First-principles data

When Ga24ZrSi7C8N24 (#8) is calculated with r2SCANh, the E_form is -0.60 eV atom⁻¹.
When Cu2HfSn (#194) is calculated with DFT (r2SCAN), the E_form is -0.23 eV atom⁻¹.